First-principles data

When BaSeO<sub>4</sub> (P2<sub>1</sub>/c) is calculated with hybrid DFT (HSE06), the calculated energy gap is 6.09 eV. When Li<sub>6</sub>Sr<sub>3</sub>Ta<sub>2</sub>O<sub>11</sub> (Pmma) is calculated with hybrid DFT (HSE06), the calculated energy gap is 5.81 eV. We ran DFT (r2SCAN) on Zr<sub>4</sub>AuGa<sub>3</sub> (Pmm2) and found that its calculated energy gap is 0.00 eV. We ran hybrid DFT (HSE06) on Rb<sub>3</sub>NaPbO<sub>4</sub> (P2<sub>1</sub>/c) and found that its calculated energy gap is 3.15 eV. When In<sub>2</sub>Sn<sub>5</sub> (R-3m) is calculated with DFT (r2SCAN), the calculated energy gap is 0.00 eV. We ran r2SCAN+rVV10 on LiCuZrTe<sub>3</sub> (C2/m) and found that its calculated energy gap is 0.30 eV. We ran r2SCAN+rVV10 on C<sub>18</sub>H<sub>14</sub>ClNO<sub>2</sub> (P2<sub>1</sub>) and found that its calculated energy gap is 3.10 eV. When BaIr2Sn2 (I4/mmm) is calculated with hybrid DFT (HSE06), the calculated energy gap is 0.00 eV.